Formula; Space group; Case; Functional; Result
orthorhombic Fe₄Ni (010); No. 69; 8.0 Å film; DFT (PBEsol); magnetization M 2.27 Bohr magnetons per atom
C15 HfZn₂; -; neutral antisite Hf on the Zn sublattice, 24-atom cell, Zn-rich; MACE-MPA-0 (machine-learned potential); E_f 1.33 eV
monoclinic Pt₂NiCd (010); No. 12; 4.1 Å film; DFT (PBE); DOS within ~0.2 eV of EF 1.890 states/eV per atom
anti-CdI2-type ditantalum carbide (10-10); -; 13.4 Å film; DFT (PBE); DOS within ~0.2 eV of EF 0.602 states/eV per atom